Computed values

Crystal; Symmetry; System; Method; Remark; Result
Co at the Cu(111)/Ru(0001) coincidence interface; -; one impurity atom per 0.72 nm², near-coincidence match of 13:12 surface cells, in-plane rotation 16.1°, misfit accommodated by straining the ruthenium -2.7% and -2.7%; RPBE; "the same calculation in r2SCAN missed its lab check; an idealized interface, with no sites tried inside the Ru; the conductor would break within itself first"; Rice-Wang change in the work of separation per solute atom (negative if embrittling) (solute on the Ru fracture surface) 0.59 eV
Cl-covered Si(001)-2×1; -; neutral Al atom on Si's site, slab model with a 2.36 nm² lateral cell; RPBE//r2SCAN+rVV10; r2SCAN+rVV10 missed its lab check; "segregation energy from the ninth atomic layer to the sixth atomic layer (negative if favourable) -0.03 eV; segregation energy from the ninth atomic layer to the top atomic layer, with that site's Cl gone to the gas as ½ Cl2 (negative if favourable) 1.12 eV"
RuAl(110) (clean surface); -; "C atom (in C4F3; bonded to C, and to 2 Ru and Al of the surface) of reacted hexafluorobutadiene (split into 3 × F (on Al and Ru) and C4F3 (on Al and Ru)), surface concentration Γ = 1.00 nm⁻²"; r2SCAN+rVV10; other products may be lower; "bond length C-C 1.40 Å; shortest bond length C-Ru (to the surface) 1.88 Å; longest bond length C-Ru (to the surface) 2.12 Å; bond length C-Al (to the surface) 2.13 Å; height above the adsorbate-free surface's top heavy atom 1.3 Å"
amorphous In-Ga-Zn oxide (In:Ga:Zn = 5:1:3); -; "In atom (bonded to 5 O; to 6 O without the defect; 2.72 Å from the defect) at interstitial H (charge -1; as a hydroxyl; nearest metals Zn at 2.4 Å, In at 2.6 Å, In at 2.7 Å, In at 2.7 Å and In at 2.8 Å)"; HSE06 on r2SCAN geometries; "such values missed their lab check, which had only other elements; a learned potential made the glass; it may ionize in a larger cell; metals trap two of the electrons, and in HSE06 such forms are almost never as stable as charge +1"; quadrupole coupling C_Q of ¹¹⁵In -180 MHz
amorphous indium gallium zinc oxide with an atomic ratio of In:Ga:Zn = 1:3:6; -; O atom (bonded to 2 Ga and 2 Zn at 1.90 to 2.20 Å), defect-free quenched configuration #2; r2SCAN meta-GGA; "such values missed their lab check; a learned potential made the glass"; "quadrupole coupling C_Q of ¹⁷O 3.18 MHz; field-gradient asymmetry η 0.83"
gas-phase reaction W(CO)5(SMe2) → W(CO)5 + Me2S; -; -; PBE0-D3(BJ); -; "W-S distance to the leaving ligand in the reactant 2.540 Å; total Wiberg-Mayer bond order to the leaving ligand 0.38; relaxed force constant of the bond that breaks 112 N/m; Bader charge on the leaving ligand in the reactant 0.10 e; electronic dissociation energy to unrelaxed fragments 171 kJ/mol"
bilayer of PtSSe (S-Pt-Se from the bottom) on H-MoTe2 midway between AbA BaC and AbA CbA stacking; -; stacking written from the bottom layer up, anion sites capitalized, lattice mismatch fully accommodated by strain; optB86b-vdW; not checked against measurements; electrostatic potential step (vacuum above minus below) 334.7 mV
gaseous CH3NC(CH3)NCO; -; 10 Pa in 100 Pa N2; unimolecular rate theory on ωB97M-V//PBE0-D3(BJ); "this method missed its lab check on main-group rates; faster routes may be missing"; "log10 of the total one-step unimolecular decomposition rate in s⁻¹ (100 °C) -11.6; log10 of the total one-step unimolecular decomposition rate in s⁻¹ (200 °C) -6.2; log10 of the total one-step unimolecular decomposition rate in s⁻¹ (300 °C) -2.6; log10 of the total one-step unimolecular decomposition rate in s⁻¹ (400 °C) -0.1; temperature at which the total one-step unimolecular decomposition rate reaches 0.01 s⁻¹ 320 °C"
dried amorphous SiO2, with strained, exposed Si and 1.4 free OH per nm²; -; reaction SiH3Cl → SiH3* + Cl* (opening one of the surface's Si-O bonds), 1.45 nm² cell, gas at 10 Pa; transition-state theory on HSE06-D3(BJ)//r2SCAN+rVV10; "r2SCAN+rVV10 missed its lab check on sticking probabilities; an unconfirmed saddle; one patch of a glass that a learned potential made; the product can fall back, so it assumes a further step that takes 1 s; the slab has a lower form; with estimated vibrations"; "log10 of the net rate per site in s⁻¹, ignoring competing reactions (150 °C) 2.1; log10 of the net rate per site in s⁻¹, ignoring competing reactions (250 °C) 0.0; log10 of the net rate per site in s⁻¹, ignoring competing reactions (350 °C) -2.0; log10 of the net rate per site in s⁻¹, ignoring competing reactions (450 °C) -3.5"
the gas-phase ligand exchange RhCl3 + AlH3 → RhHCl2 + AlH2Cl; -; -; ωB97X-D3(BJ); a ground state's spin is unsure; "Rh-Cl distance (reacting bond in the first reactant) 2.16 Å; Rh-Cl Mayer bond order (reacting bond in the first reactant) 1.09; Hirshfeld charge on the Rh in the first reactant 0.47 e"
gaseous NbCl4(SMe)⁺; -; doublet, cation of: tetrachloro(methanethiolato)niobium; ωB97X-D3(BJ); -; zero-point energy 1.210 eV
gas-phase reaction NbCl4I → NbCl4 + I; -; -; ωB97M-V//PBE0-D3(BJ); "not checked against measurements; unsure, as CCSD(T) disagrees"; "bond dissociation enthalpy at 298 K 111.6 kJ/mol; Gibbs energy of reaction at 298 K and 1 bar 70 kJ/mol; Gibbs energy of reaction at 500 K and 1 bar 43 kJ/mol; Gibbs energy of reaction at 700 K and 1 bar 15 kJ/mol"
bare W(100); -; one impact of a neutral 25 eV He atom, incident along the normal, on a line that passes 0.81 Å from W at the top and 1.67 Å from W 1.5 Å below the top, slab at 0 K; PBEsol on r2SCAN geometries; "not checked against measurements; one trajectory, not a mean; too near zero to tell its sign"; lasting energy change (of the relaxed slab and whatever left it, at rest, over the untouched slab and the free projectile) -0.01 eV
titanium monocarbide (TiC); #225; vacancies created by randomly removing Ti atoms, 12% of Ti sites, equivalent to 5.8 per 100 total lattice sites; r2SCAN on PBEsol geometries; "many defects may have changed form on relaxing; some light atoms bonded to each other"; "rough share of the projected density of states at the Fermi level (on Ti) 55 %; rough share of the projected density of states at the Fermi level (on C) 45 %"
amorphous Ta2O5 with 4.7 OH per nm²; -; "reaction O-H* + Ru(tmm)(CO)3 → O-Ru(CO)3(tmm·H)* (Ru(tmm)(CO)3 = tricarbonyl(trimethylenemethane)ruthenium) at a full inhibitor layer of (dimethylamino)trimethylsilane (bound by SiMe3(NMe2) + H* → SiC3H9* + C2H7N; 3.9 per nm²), 1.27 nm² cell, gas at 10 Pa"; transition-state theory on ωB97M-V//r2SCAN+rVV10; "not checked against measurements; a structure isn't fully relaxed; from a constrained structure, not a true saddle; one patch of a glass that a learned potential made; the slab has a lower form; with estimated vibrations"; log10 of the rate constant of the reaction from the adsorbed state in s⁻¹ (250 °C) -44.8
P-substituted 4H-SiC (P63mc, 2.78% of Si atoms replaced, dopant density 1.3×10²¹ cm⁻³); -; charge-neutral periodic doping, quasicubic site bonded to 4 carbon atoms, cell fixed to the undoped r2SCAN lattice, dopant site symmetry 3m, no spin-orbit interaction; HSE06 on r2SCAN geometries; not checked against measurements; calculated band gap of the undoped host 3.137 eV
elementary step *RuCl4 + *BH2 → *RuCl3 + *BH2Cl on the Ru(0001) surface; -; -; harmonic transition-state theory on RPBE//rev-vdW-DF2; further bonds break past the saddle; "log10 of the forward rate constant in s⁻¹ (200 °C, per site at unit coverages) 7.0; log10 of the forward rate constant in s⁻¹ (300 °C, per site at unit coverages) 8.1; log10 of the forward rate constant in s⁻¹ (400 °C, per site at unit coverages) 8.9; log10 of the backward rate constant in s⁻¹ (300 °C, per site at unit coverages) 8.8"
a-Al2O3 with an OH site density of 7.2 sites/nm²; -; "reaction O-H* + MoOCl4 → O-MoOCl3* + HCl at a full inhibitor layer of aniline (bound by aniline + OH* → C6H6N* + H2O; 4.5 per nm²), 1.11 nm² of surface per supercell"; optB88-vdW//r2SCAN+rVV10; "not checked against measurements; from a constrained structure, not a true saddle; one patch of a glass that a learned potential made; the adsorbed precursor is ionized, so this holds only at about one per cell; the slab has a lower form"; activation barrier (from the adsorbed state) 3.38 eV
amorphous-phase InGaZnO4; -; "Zn atom (bonded to 4 O; 3.76 Å from the defect) at an O vacancy (charge 0; the missing O was bonded to 1 In and 3 Zn; nearest metals Zn at 1.7 Å, Zn at 1.9 Å, In at 2.0 Å, Zn at 2.5 Å and Ga at 3.5 Å)"; HSE06 on r2SCAN geometries; "such values missed their lab check; a learned potential made the glass; it may ionize in a larger cell"; quadrupole coupling C_Q of ⁶⁷Zn 17.3 MHz
an adatom of Au on free-standing monolayer GeS (puckered); -; -; HSE06 hybrid DFT; not checked against measurements; binding energy of the free neutral atom to the sheet (positive if bound) 1.27 eV
vitreous Na2Si2O5; -; reaction Si-O + H2O → Si-OH + H-O of one molecule with one Si-O bond, at one 1.63 Å bond picked as typical, with the attacked Si bonded to 4 O, and the leaving O to 2 Si and 1 Na at angles of 117° and 122° to the bond, in the product; r2SCAN+rVV10; "a learned potential made the glass; other bonds change too"; "distance from the attacked Si to the leaving O 3.59 Å; distance from the attacked Si to the molecule's O 1.78 Å; distance from the molecule's O to the transferred H 3.22 Å; distance from the leaving O to the transferred H 1.04 Å"
gas-phase reaction Ti(NiPr2)4 → TiH(NiPr2)3 + iPrN=CMe2; -; -; transition-state theory on ωB97M-V//PBE0-D3(BJ); not checked against measurements; "log10 of the high-pressure rate constant in s⁻¹ (200 °C) -8.0; log10 of the high-pressure rate constant in s⁻¹ (300 °C) -4.2; log10 of the high-pressure rate constant in s⁻¹ (400 °C) -1.5"
gaseous Zr(NHMe)(OMe)3; -; name: trimethoxo(methylamido)zirconium; B2GP-PLYP-D3(BJ)//ωB97X-D3(BJ); not checked against measurements; "vertical ionization energy 8.14 eV; adiabatic ionization energy 7.46 eV"
an isolated pair of neutral O and Zr atoms; -; lowest electronic state found, classical scattering by the repulsive part of the potential, by centre-of-mass energy; scalar-relativistic MP2; "not checked against measurements; less sure, as one determinant describes the pair poorly"; "momentum-transfer cross section (at 300 eV) 1.59 Å²; momentum-transfer cross section (at 1000 eV) 0.787 Å²"